Simulation summary

compound  system  theory  remark  result
hydroxylated monoclinic HfO2(-111), with 2.3 terminal OH and 2.3 bridging OH per nm²  reaction O-Ta(NtBu)(NEt2)2* + H2O → O-Ta(NtBu)(NEt2)(OH)* + HNEt2 (co-reactant's ligand exchange; following O-H* + Ta(NtBu)(NEt2)3 → O-Ta(NtBu)(NEt2)2* + HNEt2; the grafted Ta is bonded to two O of the surface), 1.31 nm² cell  ωB97M-V//r²SCAN+rVV10  r2SCAN+rVV10 missed its lab check on barriers; a higher saddle may lie on the way; the barrier may be largely the molecule's release from another site  activation barrier (from the adsorbed state) 1.25 eV; transition-state energy (relative to the separated reactants) -0.01 eV; reverse barrier (from an intermediate) 1.22 eV
OH-terminated α-cristobalite SiO2(101) with 4.9 OH nm⁻² as single silanols  reaction O-Si(NMe2)3* + H2O → O-Si(NMe2)2(OH)* + HNMe2 (co-reactant's ligand exchange; following O-H* + Si(NMe2)4 → O-Si(NMe2)3* + HNMe2; the grafted Si is bonded to one O of the surface), 1.63 nm² cell  HSE06-D3(BJ)//r²SCAN+rVV10 with a ωB97M-V cluster correction  r2SCAN+rVV10 missed its lab check on barriers  activation barrier (from the adsorbed state) 1.29 eV; transition-state energy (relative to the separated reactants) 0.62 eV; reverse barrier (from the adsorbed products) 1.44 eV
hydrogen-terminated silicon (111) with one Si-H bond per top-layer atom  etch step (*Si)2SiBr2 + HBr(g) → (*Si)SiBr3 + *SiH (HBr breaking the Si-Si back bond; once the site has reacted with 1 HBr), 1.15 nm² cell  r²SCAN+rVV10  this method missed its lab check on barriers; other bonds change too  activation barrier (from the adsorbed state) 1.89 eV; transition-state energy (relative to the separated reactants) 1.66 eV; reverse barrier 0.39 eV; overall barrier (largest rise from any state to a later one) 1.89 eV
hydroxylated α-Al2O3(0001), with 15.3 bridging OH per nm²  reaction O-Si(OEt)3* + H2O → O-Si(OH)(OEt)2* + EtOH (co-reactant's ligand exchange; following O-H* + Si(OEt)4 → O-Si(OEt)3* + EtOH; the grafted Si is bonded to one O of the surface), 1.37 nm² cell  HSE06-D3(BJ)//r²SCAN+rVV10  r2SCAN+rVV10 missed its lab check on barriers  activation barrier (from the adsorbed state) 1.60 eV; transition-state energy (relative to the separated reactants) 1.01 eV; reverse barrier (from the adsorbed products) 1.47 eV
β-Si3N4(0001) with 6.0 NH2 and 6.0 NH per nm²  reaction N-Al(NH2)(OiPr)* + NH3 → N-Al(NH2)2* + iPrOH (co-reactant's ligand exchange; following N-H* + AlMe2(OiPr) → N-AlMe(OiPr)* + CH4 and then N-AlMe(OiPr)* + NH3 → N-Al(NH2)(OiPr)* + CH4; the grafted Al is bonded to one N and two NH2 of the surface), 1.50 nm² cell  HSE06-D3(BJ)//r²SCAN+rVV10  r2SCAN+rVV10 missed its lab check on barriers; other bonds change too  activation barrier (from the adsorbed state) 1.55 eV
Ge(111), with one H on each top Ge atom  etch step (*Ge)SiHF2 + HF(g) + H2O(g) → *GeH + H2O(g) + SiHF3(g) (HF breaking the last Si-Ge back bond, with H2O as the proton's relay), 1.25 nm² cell  rev-vdW-DF2//r²SCAN+rVV10  r2SCAN+rVV10 missed its lab check on barriers; a lower path may exist; other bonds change too  activation barrier (from the adsorbed state) 0.91 eV; transition-state energy (relative to the separated reactants) 0.18 eV; reverse barrier (from the adsorbed products) 1.63 eV
clean GaAs(110)  etch step CH2F2(g) → CH2F (on 1 As) + F (on 1 Ga) (CH2F2 breaking its C-F bond), 1.35 nm² cell  RPBE//r²SCAN+rVV10  not checked against measurements  activation barrier (from the adsorbed state) 1.11 eV; transition-state energy (relative to the separated reactants) 1.22 eV; reverse barrier 1.58 eV; overall barrier (largest rise from any state to a later one) 1.22 eV
Si0.5Ge0.5(100)-2×1 with one F saturating the dangling bond of each dimer atom  etch step F2(g) → F (on a further Si) + F (on the site's neighbour Ge and a further Ge), with the surface's Ge-Ge parted (the first reaction of F2 near the Si-Ge back bond of (*Ge)2(*GeF)SiF), at a site with one Si that starts bonded to F at 1.59, Ge at 2.38, Ge at 2.39 and Ge at 2.46 Å, 1.22 nm² cell  rev-vdW-DF2//r²SCAN+rVV10  r2SCAN+rVV10 missed its lab check on barriers; another bond may react more easily; one random arrangement of the alloy  activation barrier (from the adsorbed state) 0.02 eV; transition-state energy (relative to the separated reactants) -0.14 eV; reverse barrier 5.01 eV; overall barrier (largest rise from any state to a later one) 0.02 eV
clean Y2O3(111) surface of the bixbyite phase  ligand transfer O* + COF2 → O-COF* + F*, which hands F to a top Y atom (originally bonded to 5 O), 1.94 nm² cell  ωB97M-V//r²SCAN+rVV10  not checked against measurements; a higher saddle may lie on the way; the saddle covers only a later part of the step  activation barrier (from the adsorbed state) 0.83 eV; transition-state energy (relative to the separated reactants) -1.38 eV